First-principles data

Compound  Space group  System  Method  Remark  Result
GaN  P63mc, No. 186  Y substituting for Ga at a mixed (a+c) threading dislocation, b = (1/3)⟨11-23⟩, u = [0001], gliding on (1-100), lowest-energy core of those found, linear defect density 1/(10.4 Å)  dielectric-dependent r2SCAN hybrid on r2SCAN geometries  the same calculation in r2SCAN missed its lab check in Si; may not be converged with the cell's size  binding energy to the dislocation (positive if they attract, charge 0) 2.44 eV
AlSb  F-43m, No. 216  C substituting for Sb at the Al core of a 30° Shockley partial, Burgers vector 1/6⟨112⟩, line along ⟨110⟩, glide plane (111), core structure: glide set, with its core atoms paired along the line, one defect per 17.5 Å of line  DFT (r2SCAN)  this method missed its lab check in Si; includes the potential of a charged line, which depends on the cell  binding energy to the dislocation (positive if they attract, charge -1) 0.31 eV
GaP  F-43m  Cu on Ga's site at the Ga core of the 30° Shockley partial, Burgers vector 1/6⟨112⟩, line along ⟨110⟩, glide plane (111), core structure: glide set, with its core atoms paired along the line, one defect per 15.4 Å of line  HSE06 on r2SCAN geometries  the same calculation in r2SCAN missed its lab check in Si  binding energy to the dislocation (positive if they attract, Fermi level 0.71 eV above the valence band) 1.69 eV; binding energy to the dislocation (positive if they attract, Fermi level 1.96 eV above the valence band) -0.09 eV
Si  Fd-3m, No. 227  gold on the silicon site at the undissociated screw dislocation, Burgers vector 1/2⟨110⟩, line along ⟨110⟩, core structure: glide set, reconstructed with a double period, one defect per 15.4 Å of line  DFT (r2SCAN)  this method missed its lab check  binding energy to the dislocation (positive if they attract, charge 0) 1.57 eV; binding energy to the dislocation (positive if they attract, charge +1) 1.63 eV; binding energy to the dislocation (positive if they attract, charge -1) 1.64 eV
W  Im-3m, No. 229  O_i at the ⟨100⟩ edge dislocation, b = ⟨100⟩, line direction ⟨011⟩, slip plane (011), defect spacing of 8.9 Å along the line  r2SCAN on PBEsol geometries  this method missed its lab check  binding energy to the dislocation (positive if they attract) 4.30 eV
InP  F-43m, No. 216  Si_P at the P core of the perfect 60° dislocation, Burgers vector 1/2⟨110⟩, line along ⟨110⟩, glide plane (111), core structure: glide set, with a 5/7 ring and a single period, one defect per 16.7 Å of line  dielectric-dependent r2SCAN hybrid on r2SCAN geometries  the same calculation in r2SCAN missed its lab check in Si; includes the potential of a charged line, which depends on the cell  binding energy to the dislocation (positive if they attract, Fermi level 63% of the way up the gap, charge +1 at the core and -1 in the bulk) 1.20 eV
SiC  P63mc, No. 186  B_Si at the Si core of the basal-plane 90° Shockley partial dislocation, 4H polytype, Burgers vector 1/3⟨1-100⟩, line along ⟨11-20⟩, glide plane (0001), core structure: glide set, with the single-period reconstruction, one defect per 12.3 Å of line  DFT (r2SCAN)  this method missed its lab check in Si  binding energy to the dislocation (positive if they attract, Fermi level at mid-gap, charge 0 at the core and -1 in the bulk) 1.17 eV; binding energy to the dislocation (positive if they attract, charge 0) 2.35 eV; binding energy to the dislocation (positive if they attract, charge -1) 0.91 eV
Au  Fm-3m  Y on Au's site at the 1/2⟨110⟩ 60° dislocation, Burgers vector 1/2⟨110⟩, line along ⟨110⟩, glide plane (111), one defect per 8.7 Å of line  RPBE on PBEsol geometries  the same calculation in r2SCAN missed its lab check in other metals  binding energy to the dislocation (positive if they attract) 0.23 eV
BN  F-43m, No. 216  nitrogen on the boron site at the undissociated screw dislocation, b = 1/2⟨110⟩, line direction ⟨110⟩, lowest-energy core structure found, one defect per 10.2 Å of line  dielectric-dependent r2SCAN hybrid on r2SCAN geometries  the same calculation in r2SCAN missed its lab check in Si  binding energy to the dislocation (positive if they attract, Fermi level at mid-gap, charge -1 at the core and 0 in the bulk) 4.60 eV
AlN  P63mc  Na on Al's site at the threading mixed (a+c) dislocation, Burgers vector 1/3⟨11-23⟩, line along [0001], glide plane (1-100), lowest core structure found, one defect per 10.0 Å of line  HSE06 on r2SCAN geometries  the same calculation in r2SCAN missed its lab check in Si; may not be converged with the cell's size  binding energy to the dislocation (positive if they attract, charge -2) 2.85 eV; binding energy to the dislocation (positive if they attract, charge 0) 4.99 eV
GaAs  F-43m, No. 216  Cu_Ga at the Ga core of the vacancy-type Frank partial dislocation, Burgers vector b = 1/3⟨111⟩, dislocation line ∥ ⟨110⟩, stacking fault plane (111), most stable core found, defect spacing along the line 16.0 Å  DFT (r2SCAN)  this method missed its lab check in Si  binding energy to the dislocation (positive if they attract, Fermi level 0.09 eV above the valence band) 1.34 eV; binding energy to the dislocation (positive if they attract, Fermi level 0.85 eV above the valence band) 0.64 eV
Ge  Fd-3m, No. 227  iron impurity on a germanium site at a pure-edge Lomer dislocation, Burgers vector 1/2⟨110⟩, line along ⟨110⟩, glide plane (001), core structure: 5/7 ring, one defect per 16.1 Å of line  dielectric-dependent r2SCAN hybrid on r2SCAN geometries  the same calculation in r2SCAN missed its lab check in Si; may be much too strong, as the cell's other dislocations add to the shear; an electronic state is unsure; the crystal between the cell's cores is strongly sheared  binding energy to the dislocation (positive if they attract, Fermi level 12% of the way up the gap, charge -2 at the core and -1 in the bulk) 0.66 eV
AlAs  F-43m, No. 216  interstitial zinc at the 30° Shockley partial with an aluminum core, Burgers vector 1/6⟨112⟩, line along ⟨110⟩, glide plane (111), core structure: glide set, with its core atoms paired along the line, one defect per 16.1 Å of line  DFT (r2SCAN)  this method missed its lab check in Si; includes the potential of a charged line, which depends on the cell  binding energy to the dislocation (positive if they attract, charge +2) 1.12 eV; binding energy to the dislocation (positive if they attract, charge +1) 1.15 eV
GaSb  F-43m, No. 216  Sb-site Ge in the core of the 90° Sb-core Shockley partial, Burgers vector 1/6⟨112⟩, line along ⟨110⟩, glide plane (111), core structure: glide set, with the double-period reconstruction, one defect per 17.3 Å of line  HSE06 on r2SCAN geometries  the same calculation in r2SCAN missed its lab check in Si; includes the potential of a charged line, which depends on the cell; an electronic state is unsure  binding energy to the dislocation (positive if they attract, charge -1) 0.47 eV
Ta  Im-3m  interstitial F at the 1/2⟨111⟩ edge dislocation, Burgers vector 1/2⟨111⟩, line along ⟨112⟩, glide plane (110), one defect per 8.0 Å of line  DFT-PBEsol  the same calculation in r2SCAN missed its lab check  binding energy to the dislocation (positive if they attract) 0.95 eV
Zr  P63/mmc, No. 194  Zr-site Ir at an ⟨a⟩ edge dislocation of the prismatic slip system, 1/3⟨11-20⟩(1-100) slip system, line direction ξ = [0001], 1 defect per 10.2 Å of line length  DFT-PBEsol  the same calculation in r2SCAN missed its lab check in other metals  binding energy to the dislocation (positive if they attract) 1.25 eV
BAs  F-43m, No. 216  As-site Ge in the core of the 90° As-core Shockley partial, Burgers vector 1/6⟨112⟩, line along ⟨110⟩, glide plane (111), core structure: glide set, with the double-period reconstruction, one defect per 13.5 Å of line  HSE06 on r2SCAN geometries  the same calculation in r2SCAN missed its lab check in Si; the clean core has a lower form, which was corrected for; includes the potential of a charged line, which depends on the cell  binding energy to the dislocation (positive if they attract, Fermi level 0.13 eV above the valence band) 1.22 eV; binding energy to the dislocation (positive if they attract, Fermi level 0.89 eV above the valence band) 1.22 eV
ZnTe  F-43m, No. 216  interstitial hydrogen at the 30° Shockley partial with an tellurium core, dislocation with b = 1/6⟨112⟩ and u = ⟨110⟩ on the (111) slip plane, lowest-energy core found, one defect per 17.3 Å of dislocation  HSE06 on r2SCAN geometries  the same calculation in r2SCAN missed its lab check in Si; includes the potential of a charged line, which depends on the cell  binding energy to the dislocation (positive if they attract, Fermi level 0.5 eV above the valence band) 1.46 eV; binding energy to the dislocation (positive if they attract, Fermi level 2.08 eV above the valence band) 0.09 eV
Pt  Fm-3m  interstitial H at the 1/2⟨110⟩ 60° dislocation, Burgers vector 1/2⟨110⟩, line along ⟨110⟩, glide plane (111), one defect per 8.3 Å of line  RPBE on PBEsol geometries  the same calculation in r2SCAN missed its lab check in other metals  binding energy to the dislocation (positive if they attract) 0.51 eV
Nb  Im-3m  Hf on Nb's site at the 1/2⟨111⟩ edge dislocation, Burgers vector 1/2⟨111⟩, line along ⟨112⟩, glide plane (110), one defect per 8.0 Å of line  r2SCAN on PBEsol geometries  this method missed its lab check in other metals  binding energy to the dislocation (positive if they attract) 0.45 eV
C  Fd-3m, No. 227  Na interstitial at the Lomer dislocation, Burgers vector 1/2⟨110⟩, line along ⟨110⟩, glide plane (001), core structure: 5/7 ring, one defect per 10.1 Å of line  HSE06 on r2SCAN geometries  the same calculation in r2SCAN missed its lab check in Si; the crystal between the cell's cores is strongly sheared  binding energy to the dislocation (positive if they attract, Fermi level at mid-gap, charge 0 at the core and +1 in the bulk) 9.96 eV; binding energy to the dislocation (positive if they attract, charge +1) 9.31 eV; binding energy to the dislocation (positive if they attract, charge 0) 11.16 eV; binding energy to the dislocation (positive if they attract, charge -1) 12.55 eV
Ir  Fm-3m  Re on Ir's site at the 1/2⟨110⟩ 60° dislocation, Burgers vector 1/2⟨110⟩, line along ⟨110⟩, glide plane (111), one defect per 8.1 Å of line  DFT-PBEsol  the same calculation in r2SCAN missed its lab check in other metals  binding energy to the dislocation (positive if they attract) 0.23 eV
Ti  P63/mmc  interstitial N at the prismatic ⟨a⟩ edge dislocation, Burgers vector 1/3⟨11-20⟩, line along [0001], glide plane (1-100), one defect per 9.2 Å of line  RPBE on PBEsol geometries  the same calculation in r2SCAN missed its lab check in other metals  binding energy to the dislocation (positive if they attract) 0.09 eV